Simulation summary

| crystal | space group | case | functional | remark | result | expt. |
|---|---|---|---|---|---|---|
| Ni2CuSn | Ama2 | (100) surface, 8.5 Å film | PBE | doubtful: it includes the strain energy of another functional's geometry | specific surface energy 0.98 J/m2 | - |
| C3Hf2Ta | No. 71 | - | PET-OMat-S (machine-learned potential) | - | V/N 12.0 Å³ per atom | - |
| NbTi3O8 | Cmmm | neutral Ti vacancy (site 2 of 2), 24-atom cell, from the pure elements | r2SCAN | - | formation enthalpy 10.08 eV | - |
| AlGa9In2S9Se3 | No. 157 | - | LAK | - | theoretical bandgap 2.06 eV | - |
| GeO8Si2Sn | No. 5 | - | PBEsol | - | V/N 15.4 Å³ per atom | - |
| AlGaNi12Si2 | No. 139 | - | PET-OMat-S (machine-learned potential) | - | heat of formation -0.41 eV/atom | - |
| CdCo2Si (110) | No. 123 | 5.9 Å slab | PBE | - | workfunction 4.45 eV | - |
| GeHf2O8Si | No. 21 | - | PBE | - | heat of formation -2.71 eV/atom | - |
| Sc2GaN3 | P-3m1 | (10-10) surface, 10.9 Å film | PBEsol | - | electron affinity χ 3.36 eV | - |
| As4Mg3Ni3 | No. 160 | Li at the Mg position (Li_Mg), 1 of 9 replaced | PBE | doubtful: it includes the strain energy of another functional's geometry | energy of substitution -0.19 eV | - |
| AlAs2Ga (010) | No. 8 | 4.0 Å slab | HSE06@PBE | - | theoretical bandgap 2.37 eV | - |
| C3Ge3Si4Sn2 | No. 8 | - | PBEsol | - | V/N 16.9 Å³ per atom | - |
| PbS2Sn | No. 123 | - | PET-OMAD-S (machine-learned potential) | doubtful: the cell and its end members may not have kept one structure | energy of mixing ΔE_mix (reference states: PbS and SnS, both in space group Fm-3m) 3.717 meV atom⁻¹ | - |
| CHf | No. 186 | - | PBEsol | - | a 3.767 Å; cell parameter along the c axis 9.241 Å; volumetric mass density 11.14 g/cc; average nearest-neighbour interatomic distance 2.171 Å; shortest interatomic distance 2.166 Å | CHf (cubic, Fm-3m): density = 12.7 g/cm³ |
| antifluorite K2Se | - | - | LDA | - | aggregate compressional wave velocity VP 3.608 km s⁻¹; aggregate shear-wave velocity VS 1.917 km s⁻¹; ΘD (elastic) 195.3 K | - |
| Cu | Fm-3m | (001) surface, 8.9 Å film | PBEsol | - | average nearest-neighbour interatomic distance 2.498 Å; film thickness t from the outermost nuclear positions 7.051 Å; shortest interatomic distance 2.490 Å | - |